DFT results

Formula & Space group & Case & Method & Remark & Result \\
\hline
low-density non-crystalline InGaZnO4 (mass density 4.75 g/cm³) & - & O atom (bonded to 2 In and 2 Zn; 3.76 Å from the defect) at interstitial H (charge -1; as H on metal; nearest metals In at 1.9 Å, Zn at 1.9 Å, In at 2.3 Å, Ga at 3.1 Å and In at 3.3 Å) & HSE06 on r2SCAN geometries & such values missed their lab check; a learned potential made the glass; usually not the lowest form at this charge; includes a lasting rearrangement of the glass; the sign means little, as η is near 1 & quadrupole coupling C_Q of ¹⁷O -3.21 MHz \\
Mo native oxide, modeled as a-MoO3 with 4.1 OH/nm² & - & reaction Hf(NMe2)4 → Hf(NMe2)3* + NMe2* (Hf(NMe2)4 = tetrakis(dimethylamido)hafnium) at a full inhibitor layer of acetic acid (bound by AcOH + OH* → C2H3O2* + H2O; 4.1 per nm²), 1.46 nm² cell, gas at 10 Pa & transition-state theory on r2SCAN+rVV10 & not checked against measurements; a lower path may exist; a structure isn't fully relaxed; from a constrained structure, not a true saddle; includes a rearrangement of the surface; one patch of a glass that a learned potential made; other bonds change too; the product can fall back, so it assumes a further step that takes 1 s; the reference layer relaxed to a lower form; with estimated vibrations & log10 of the net rate per site in s⁻¹, ignoring competing reactions (150 °C) -4.4; log10 of the net rate per site in s⁻¹, ignoring competing reactions (250 °C) -4.6; log10 of the net rate per site in s⁻¹, ignoring competing reactions (350 °C) -6.4 \\
ruthenium aluminide (RuAl) & Pm-3m & dissolved Zn, rich limits set by the pure elements or spontaneous vacancies, ignoring other compounds & DFT-r2SCAN & this method missed its lab check; this route is in doubt & equilibrium activation energy of diffusion by Ru vacancies, from its most stable site (Ru-rich) 3.91 eV; equilibrium activation energy of diffusion by Al vacancies, from its most stable site (Ru-rich) 5.56 eV; equilibrium activation energy of diffusion by Ru vacancies, from its most stable site (Al-rich) 2.48 eV; equilibrium activation energy of diffusion by Al vacancies, from its most stable site (Al-rich) 9.83 eV \\
bond scission in CHNH2* to give NH2* and CH* on NiSi(010) with a mixed Ni–Si termination (axis convention b < a < c) & - & - & r2SCAN+rVV10//rev-vdW-DF2 & not checked against measurements & reaction energy (each species adsorbed separately) -0.61 eV \\
anatase titania & - & Bi_Ti defect, charge +1, atom: Ti with 6 O at 1.92 to 2.00 Å, 4.9 Å from the defect & PBEsol ΔSCF on r2SCAN geometries & such values missed their lab check, which had only other elements & core-level Ti 2p binding-energy shift (relative to the perfect crystal) 0.08 eV \\
hydroxylated α-cristobalite SiO2(101) with 4.9 single silanols per nm² & - & reaction O-H* + CoCp2 → O-Co(C5H5)* + CpH (first ligand exchange), 1.63 nm² cell & transition-state theory on HSE06-D3(BJ)//r2SCAN+rVV10 with a ωB97M-V cluster correction & r2SCAN+rVV10 missed its lab check on barriers; a higher saddle may lie on the way; a spin crossing wasn't calculated; the products lie above the transition state & log10 of the rate constant of crossing the barrier in s⁻¹ (from the adsorbed state, 100 °C) -3.2; log10 of the rate constant of crossing the barrier in s⁻¹ (from the adsorbed state, 200 °C) 0.1; log10 of the rate constant of crossing the barrier in s⁻¹ (from the adsorbed state, 300 °C) 2.2; log10 of the rate constant of crossing the barrier in s⁻¹ (from the adsorbed state, 400 °C) 3.7 \\
beta-Ga2O3 & C2/m & H on O's site, on the 4i site with 3 Ga neighbours at a mean 1.87 Å, in the growth that favours it most, with chemical potentials relative to the elements of -0.71 eV for H and -3.37 eV for O & r2SCAN with HSE06 band edges & not checked against measurements & formation energy with Fermi level at valence band top (charge +1) -1.59 eV; formation energy with Fermi level at valence band top (charge -1) 6.69 eV; formation energy with Fermi level in mid gap 0.51 eV \\
chd adsorbed on Mo(321) & - & chd: 1,3-cyclohexadiene & rev-vdW-DF2 & - & shortest bond from adsorbate C to surface Mo 2.32 Å; shortest bond from adsorbate H to surface Mo 2.12 Å; longest C-C bond length within the adsorbate 1.55 Å \\
non-crystalline Ga-Zn oxide of metal composition Ga:Zn = 1:1 & - & Zn atom (neighbours O at 1.89, 1.93 and 1.97 Å; nearest metal Ga at 2.77 Å; 3.61 Å from the defect) at an O vacancy holding one H (charge 0; as H on metal; the missing O was bonded to 1 Ga and 3 Zn; nearest metals Zn at 2.0 Å, Zn at 2.0 Å, Ga at 2.0 Å, Zn at 2.1 Å and Zn at 3.6 Å) & HSE06 on r2SCAN geometries & not checked against measurements; a learned potential made the glass; the isotropic part lacks core polarization; this form is never the stable one in HSE06 & isotropic ⁶⁷Zn hyperfine coupling 161 MHz; principal ⁶⁷Zn hyperfine value (smallest in size) 150 MHz; principal ⁶⁷Zn hyperfine value (middle in size) 152 MHz; principal ⁶⁷Zn hyperfine value (largest in size) 181 MHz \\
transition state in the aqueous cleavage of the In-N bond of In(OH)2(H2O)-NHIn(OH)2(H2O) (a cluster model of InN) by acid hydrolysis with H3O⁺ & - & 3 further explicit waters, etchant at 1 mol/L, hydrolysis; at this point: In-N breaks and 2 H transfers & ωB97M-V/SMD//B3LYP-D4 & - & In-N Wiberg bond order (bond to the leaving group) 0.12; intrinsic atomic orbital charge on the central In 1.61 e; intrinsic atomic orbital charge on the leaving N -1.01 e \\
ruthenium metal (Ru) & P63/mmc & cleavage through a sheet of interstitial H in the (0001) plane, 31.58 H per nm² or 2 per primitive cell of the plane, neutral cell, cut between atomic planes 2.13 Å apart, with H in the crystal before cleaving & DFT-r2SCAN & - & Bader charge of H -0.19 e; shortest H-Ru distance 1.957 Å; expansion normal to the sheet 0.38 Å \\
gaseous CdCl & - & name: cadmium monochloride & ωB97M-V without VV10//ωB97X-D3(BJ) & not checked against measurements & mean static electronic polarizability 8.55 Å³ \\
amorphous In-Ga-Zn oxide (In:Ga:Zn = 1:1:2) & - & O atom (bonded to 2 In and 2 Zn; 3.17 Å from the defect) at an O vacancy (charge 0; the missing O was bonded to 2 In and 2 Zn; nearest metals Zn at 1.7 Å, In at 1.8 Å, In at 2.5 Å, Zn at 2.6 Å and Zn at 3.5 Å) & HSE06 on r2SCAN geometries & such values missed their lab check; a learned potential made the glass; the sign means little, as η is near 1 & quadrupole coupling C_Q of ¹⁷O -1.03 MHz \\
Mo3Al & Pm-3n & Vac_Mo defect & RPBE & the same calculation in r2SCAN missed its lab check on diffusion in compounds & migration barrier 1.42 eV; activation energy of diffusion, formation plus migration (stoichiometric crystal at 300 °C) 4.38 eV \\
non-crystalline In-Zn oxide of metal composition In:Zn = 1:5 & - & O atom (neighbours Zn at 2.01 Å (which has 4 O), Zn at 2.02 Å (4 O), In at 2.07 Å (4 O), Zn at 2.13 Å (5 O); 2.55 Å from the defect) at an O vacancy (charge 0; the missing O was bonded to 3 In and 2 Zn; nearest metals In at 1.5 Å, Zn at 2.2 Å, Zn at 2.3 Å, In at 2.6 Å and In at 2.6 Å) & LAK on r2SCAN geometries & such values missed their lab check; a learned potential made the glass; the sign means little, as η is near 1 & quadrupole coupling C_Q of ¹⁷O -2.41 MHz; field-gradient asymmetry η 0.92 \\
interstitial H in amorphous In-Ga oxide (In:Ga = 2:1) & - & - & HISS & a learned potential made the glass; not checked against measurements; some of its traps are shallow in r2SCAN, and may ionise in a larger cell & standard deviation over samples of the transition level (+1/-1, between each charge's most stable site) 0.17 eV \\
a-InGaZnO (In:Ga:Zn = 3:1:1) & - & Ga atom (bonded to 5 O at 1.81 to 2.02 Å), defect-free, quenched sample 1 & LAK on r2SCAN geometries & such values missed their lab check; a learned potential made the glass & quadrupole coupling C_Q of ⁷¹Ga 13.0 MHz \\
polar Pca2₁ Hf0.5Zr0.5O2 containing Ga on 6.25% of cation sites together with compensating O-site vacancies on 1.56% of O sites & - & clamped to the polar phase's (001) plane at -2% biaxial strain, in its own lowest orientation, one quasi-random Hf15Zr15Ga2O63 cell & r2SCAN+rVV10 & - & effective coordination number of O 3.3; mean bond length of O 2.120 Å \\
SiH4 adsorbate on Si(111) with a complete Si–Cl termination layer & - & coverage 0.87 per nm², intact & r2SCAN+rVV10 & not checked against measurements & adsorption energy (negative if bound) -0.14 eV \\
Ta(NH3)Br3(ads) → TaBr3(ads) + NH3(ads) on ε-TaN(10-11) (N termination) & - & - & RPBE//rev-vdW-DF2 & - & activation barrier from the adsorbed reactant 0.74 eV \\
m-hafnium dioxide & - & N_O–C_O, charge +2, spin 1/2, on the O site with 3 Hf at a mean 2.08 Å and the O site with 3 Hf at a mean 2.08 Å, about C1 symmetry, nucleus: Hf with 6 O at 2.03 to 2.25 Å and 1 C at 2.38 Å, 2.38 Å from the atom with the most spin & DFT-HSE06 & hardly checked against measurements for such a metal; the orbital term is left out, and may be large; the isotropic part lacks core polarization & principal ¹⁷⁷Hf hyperfine value (smallest in size) 40.4 MHz; principal ¹⁷⁷Hf hyperfine value (middle in size) 40.8 MHz; principal ¹⁷⁷Hf hyperfine value (largest in size) 55.6 MHz \\
clean W(110) surface & - & HfCl4 adsorbed on a full inhibitor layer of 1,2-ethanedithiol (bound by ethanedithiol → C2H4* + 2 S* + H2; 2.0 per nm²), less one molecule per cell,, 1.48 nm² cell, gas at 10 Pa & transition-state theory on optB88-vdW//r2SCAN+rVV10 & not checked against measurements; with estimated vibrations & log10 of the equilibrium fractional coverage by the intact molecule, ignoring reactions (250 °C) 0.0 \\
alpha-aluminium oxide & - & interstitial Pd (Pd_i) diffusion, path: the lowest for long-range travel within one plane, charge 0 & DFT-PBEsol & not checked against measurements & lowest principal value of the saddle's elastic dipole less the ground state's orientation average (positive if it expands the crystal) -0.4 eV; middle principal value of the saddle's elastic dipole less the ground state's orientation average (positive if it expands the crystal) 7.1 eV; highest principal value of the saddle's elastic dipole less the ground state's orientation average (positive if it expands the crystal) 13.6 eV \\
gas-phase dissociative electron attachment e⁻ + GeHMe2Cl → GeMe2Cl⁻ + H & - & - & r2SCAN-D4//ωB97X-D3(BJ) & not checked against measurements & thermochemical threshold energy at 0 K 1.48 eV \\